DFT results

crystal	symmetry	case	theory	remark	result
Ti₆₇Zn₁₆N₁₇ glass (at.%)	-	-	r2SCAN	a learned potential made the glass; the density missed its lab check	mean coordination by solid-angle shells 11.356; mean bond length by solid-angle shells 2.738 Å
lanthanum magnesium gold phosphide LaMgAuP₂	P3m1, trigonal	-	r2SCAN	-	electric field gradient (EFG) Vzz at gold nuclei 13.9 ×10²¹ V/m²; asymmetry parameter η of the Au EFG tensor 0.00; absolute value of the nuclear quadrupole coupling constant of gold 184 MHz; frequency of the uppermost Au NQR line 91.8 MHz
zirconium manganese silicide ZrMnSi	P-62m, hexagonal	-	r2SCAN	-	Weiss constant θ 684 K
MoSe₆Te₂W₃	P-6m2, hexagonal	-	HSE06 with spin–orbit coupling	-	intrinsic Seebeck coefficient along the c axis at 600 K -1066 μV/K; intrinsic Seebeck coefficient along the c axis at 900 K -798 μV/K
Ba2TaO4	I4/mmm	-	r2SCAN	-	reflectivity at 633 nm 12 %; reflectivity at 650 nm 18 %
intermetallic Ti₅MoMn₆	Immm, orthorhombic	-	r2SCAN	-	formation energy relative to the convex hull 39 meV atom⁻¹
CoMnS4	P21/c	-	r2SCAN	-	Curie temperature (Tc) 378 K; magnetic transition temperature from mean-field theory (MFT) 482 K; Weiss constant θ -540 K; magnon band width 114 meV; spin-wave stiffness 852 meV Å²; exchange stiffness constant 7.2 pJ/m
Pn-3m Cu2O(110) on I-42m Cu2CdGeTe4(110)	-	-	r²SCAN+rVV10 with HSE06 band edges	this method missed its lab check	VBM of Cu₂O relative to Cu₂CdGeTe₄ -0.54 eV
Ge3Te2Se	P-3m1	-	r²SCAN with spin–orbit coupling	The undoped crystal's own electrons and holes change the coefficient by 10 μV/K or more up to 10¹⁸ per cm³ at 300 K, up to 10¹⁹ at 600 K and up to 10²⁰ at 900 K, and the second set's often at heavier doping and lower temperature too. Those values hang on the gap, and on giving electrons and holes the same relaxation time. r2SCAN usually makes a gap too narrow. HSE06 gives these bands a gap of 0.29 eV	undoped a-axis Seebeck coefficient at 900 K 33 μV/K
Mn2FeGe	F-43m	-	r²SCAN with spin–orbit coupling	-	Fe orbital moment for magnetization along [1 −1 1] 0.053 μ_B; Ge orbital moment for magnetization along [1 −1 1] -0.002 μ_B; Fe orbital moment for magnetization along [110] 0.051 μ_B; Ge orbital moment for magnetization along [110] 0.001 μ_B
barium bismuth phosphide Ba₅Bi₂P	Pnma, orthorhombic	-	r²SCAN+rVV10	-	nearest-neighbour Ba–P distance 3.17 Å; nearest-neighbour Ba–Bi distance 3.60 Å
C3H10Br3HgN	P21/c	-	r²SCAN+rVV10	-	electric field gradient (EFG) Vzz at mercury nuclei 35.3 ×10²¹ V/m²; asymmetry parameter η of the Hg EFG tensor 0.19
Y4Ir3Ge	Pmm2	-	r2SCAN	-	asymmetry parameter η of the Ge EFG tensor 0.24
Fe6GeSi	P4/mmm	-	r2SCAN	-	real part of the relative permittivity at 633 nm 0.19
intermetallic LaIrCuIn₅	Imm2, orthorhombic	-	r2SCAN	-	electric field gradient (EFG) Vzz at iridium nuclei -1.56 ×10²¹ V/m²; asymmetry parameter η of the Ir EFG tensor 0.80
lanthanum niobium oxide LaNbO₄	I4₁/a, tetragonal	tungsten on the niobium site (WNb)	r²SCAN with HSE06 band edges	-	ε(+1/0) − Ev 4.49 eV; Ec − ε(+1/0) 1.29 eV; ε(0/-1) − Ev 5.26 eV; Ec − ε(0/-1) 0.52 eV
nickel iridium oxide NiIr₂O₆	P4₂/mnm, tetragonal	-	r²SCAN+U	-	asymmetry parameter η of the Ni EFG tensor 0.13; electric field gradient (EFG) Vzz at iridium nuclei -20.8 ×10²¹ V/m²; asymmetry parameter η of the Ir EFG tensor 0.27
zirconium titanium gold nitride ZrTiAuN	Cmcm, orthorhombic	-	r2SCAN	-	electric field gradient (EFG) Vzz at gold nuclei 29.2 ×10²¹ V/m²; asymmetry parameter η of the Au EFG tensor 0.26; absolute value of the nuclear quadrupole coupling constant of gold 386 MHz; frequency of the uppermost Au NQR line 195 MHz
Ge₃O₈Sr₂	C2/m, monoclinic	strontium interstitial (Srᵢ), growth conditions giving the lowest defect formation energy	r²SCAN with HSE06 band edges	further charges may be stable	energy of formation for net charge +2 with the electron chemical potential at the VBM -1.30 eV
ZnGa₂O₄(100) (Fd-3m) on NdN(100) (Fm-3m)	-	-	r²SCAN+rVV10	-	interface dipole barrier 1.68 eV
Sc2HfZr4Ti	P4/mmm	-	r²SCAN with spin–orbit coupling	-	magnetocrystalline anisotropy constant 0.41 MJ/m³; MAE 0.46 meV per magnetic atom
Cl₄O₂OsRb₂	I4/mmm, tetragonal	Os-189 Mossbauer data	r²SCAN+rVV10	-	Os Mössbauer quadrupole coupling constant e²qQ -48.48 mm/s; electric field gradient (EFG) Vzz at osmium nuclei -68.1 ×10²¹ V/m²; asymmetry parameter η of the Os EFG tensor 0.00
vanadium manganese germanide V₂MnGe	Ama2, orthorhombic	-	r²SCAN with spin–orbit coupling	-	m_orb(Mn) for M ∥ a 0.018 μ_B; orbital magnetic moment of manganese with spins along c 0.019 μ_B
vanadium manganese silicide VMnSi₄	C2/m, monoclinic	-	r²SCAN with spin–orbit coupling	-	Mn orbital moment for magnetization along [0.16 0 1] 0.005 μ_B; orbital magnetic moment of manganese with spins along the b axis 0.009 μ_B
GaIrPdSnSr	P4/nmm, tetragonal	-	r2SCAN	-	absolute value of the nuclear quadrupole coupling constant of iridium 112 MHz; frequency of the uppermost Ir NQR line 55.8 MHz
As₄Ba₂Fe₂OTi₂	I4/mmm, tetragonal	-	r2SCAN	-	ρλ product along the least favorable axis 251 ×10⁻¹⁶ Ω m²; spin polarisation of the current 26 %
Cu₂S₃Si	Cmc2₁, orthorhombic	manganese on the copper site (MnCu), growth conditions giving the lowest defect formation energy	r²SCAN with HSE06 band edges	further charges may be stable	energy of formation for net charge +1 with the electron chemical potential at the VBM -0.10 eV
barium tungsten oxide Ba₃W₂O₉	R-3m, rhombohedral	barium vacancy (VBa), Wyckoff 6c, x = 0, y = 0, z = 0.21	HSE06	By its imaginary polar vibration the perfect crystal would distort at 0 K, and these numbers are for the undistorted form	ε(+2/+1) − Ev 1.09 eV; Ec − ε(+2/+1) 3.04 eV
intermetallic FeGaAl	I4mm, tetragonal	-	r²SCAN with spin–orbit coupling	-	orbital magnetic moment of iron with spins along c 0.035 μ_B; Fe orbital moment for magnetization along [1 −1 0] 0.035 μ_B
rubidium cerium gold telluride RbCeAuTe₃	Cmcm, orthorhombic	-	r²SCAN+rVV10	-	electric field gradient (EFG) Vzz at gold nuclei -5.40 ×10²¹ V/m²; asymmetry parameter η of the Au EFG tensor 0.07
intermetallic GdAu₂In	Fm-3m, cubic	Au-197 Mossbauer data	r2SCAN	-	Mössbauer quadrupole splitting of gold -0.05 mm/s
F-43m GaSb(110) on Pn-3m Cu2O(110)	-	-	r²SCAN+rVV10	-	interface dipole barrier 0.26 eV